Within r²SCAN+rVV10, a 4-cation-layer (0001) free-standing slab of La$_{2}$O$_{3}$ in the hexagonal P-3m1 phase (each face carrying 2 additional O as peroxide per 53 Å² cell, 2 × 2 lateral supercell, indexing cell 3.9 × 3.9 × 6.1 Å) (remark: not checked against measurements; the k-mesh can miss a band edge) is found to have an ionisation energy (mean of both faces) of 5.41 eV, an electron affinity (mean of both faces) of 1.29 eV and a theoretical band gap (counting any surface states) of 4.12 eV.
Ti_W in free-standing monolayer 2H-WSe$_{2}$ under 2% biaxial compressive strain was studied in HSE06 (remark: such sites, shapes and spins missed their lab check), where its distance from the Ti atom to its nearest neighbour, Se (charge +1) equals 2.52 Å, its Bader charge of the Ti atom (charge +1) equals 1.59 e, its distance from the Ti atom to its nearest neighbour, Se (charge 0) equals 2.50 Å, its Bader charge of the Ti atom (charge 0) equals 1.58 e, its net spin moment (charge -1) equals 1 μB and its distance from the Ti atom to its nearest neighbour, Se (charge -1) equals 2.48 Å.
Within B2GP-PLYP-D3(BJ)//ωB97X-D3(BJ), gaseous WO (name: tungsten monoxide) (remark: this method's mean absolute error is over its lab check's limit; includes a large, rough spin-orbit shift; a ground state's spin is unsure) is found to have an adiabatic electron affinity of 0.84 eV.
SiH3SiH2SiH2 adsorbed on Si-terminated NiSi2(111) precovered with 8.7 Cl per nm² (1.15 nm² cell) was studied in r²SCAN+rVV10//rev-vdW-DF2 (remark: the same calculation in rev-vdW-DF2 missed its lab check on clean surfaces; the surface itself rearranges; the layer rearranges into a higher form than its reference, and a lower one may exist; an adsorbed state may be short-lived), where its change in adsorption energy from the clean surface (positive if weaker) equals 1.52 eV.
An In atom (bonded to 6 O at 2.12 to 2.25 Å) in amorphous oxide of In and Ga in the atomic ratio 1:5 (defect-free quenched configuration #6) was studied in HSE06 on r²SCAN geometries (remark: such values missed their lab check, which had only other elements; a learned potential made the glass), where its quadrupole coupling C_Q of ¹¹⁵In equals -126 MHz.
Within r²SCAN+rVV10, polar orthorhombic (Pca21) HfO$_{2}$ with Mg on 3.12% of the cation sites and Mo on 3.12% of the cation sites (zero stress, single Hf$_{30}$MgMoO$_{64}$ SQS, homogeneous polarization switching via Pbcm, O ions crossing the cation planes) is found to have a volume per cation site (at the transition state) of 32.20 Å³ and a theoretical band gap (at the transition state) of 2.01 eV.
Within HSE06 on r²SCAN geometries, Ni_i at the P core of the perfect 60° dislocation in Ga1 P1 (F-43m, cubic) (Burgers vector 1/2⟨110⟩, line along ⟨110⟩, glide plane (111), core structure: glide set, with a 5/7 ring and a single period, one defect per 15.4 Å of line) (remark: not checked against measurements) is found to have a most stable charge state (at the core, Fermi level at mid-gap) of 0.00 e, a most stable charge state (in the bulk, Fermi level at mid-gap) of 0.00 e, a transition level above the bulk valence band (+2/0, at the core) of 0.84 eV and a transition level above the bulk valence band (+1/0, in the bulk) of 0.70 eV.
Within harmonic transition-state theory on r²SCAN+rVV10//rev-vdW-DF2, the reaction SiH3SiHSiH3* → SiH3SiH* + SiH3* on Ni/Si-terminated NiSi(010) (axes b < a < c) (remark: the same calculation in rev-vdW-DF2 missed its lab check on barriers; a pose with a barely broken bond is lower; the surface itself rearranges) is found to have a log10 of the backward rate constant in s⁻¹ (300 °C, per site at unit coverages) of 5.3.
Within transition-state theory on RPBE, a single Ru adatom on 1.5% biaxially tensile-strained Ni(111) (remark: not checked against measurements) is found to have a rate per path of hopping in the easiest direction (25 °C) of 7.3e+10 s⁻¹.
Ru(acac)2(CO)$_{2}$* → Ru(acac)(CO)$_{2}$* + acac* on Ru(10-15) with 5.9 CO nm⁻² preadsorbed (1.69 nm² cell, acac: acetylacetonate) was studied in harmonic transition-state theory on rev-vdW-DF2 (remark: this method missed its lab check on clean surfaces' barriers; DFT didn't follow the whole path; may be too fast, as any rise to the separated fragments isn't counted), where its log10 of the forward rate constant in s⁻¹ (200 °C) equals 0.7, its log10 of the forward rate constant in s⁻¹ (300 °C) equals 3.2 and its log10 of the forward rate constant in s⁻¹ (400 °C) equals 5.0.
the gas-phase dissociative electron attachment e⁻ + CuCp(OH) → Cu(OH) + Cp⁻ was studied in CCSD(T)//ωB97X-D3(BJ) (remark: not checked against measurements), where its thermochemical threshold energy at 0 K equals 0.44 eV.
Within RPBE, W (Pm-3n) (A15 structure, in tension along [111], other stresses relaxed) (remark: not checked against measurements; the functionals may not fail in the same way) is found to have an engineering tensile strain at the peak stress of 35 %.